DFT results

Task: estimate the LDA result for triclinic SiGe in P1.
Answer: energy of mixing from Ge and Si in the R-3 structure 22.17 meV/atom